Calculated properties

r²SCAN+SOC run on Zr2PtCu (P4/mmm) finished: average DOS within approximately ±0.2 eV of the Fermi level = 0.856 states/eV per atom